PBE+D3(BJ) predicts that orthorhombic Al6As4BiSb in C222 (remark: doubtful: it includes the strain energy of another functional's geometry) has an energy of mixing from Al3As2Bi and Al3As2Sb in the I-4m2 structure of 0.590 meV/atom.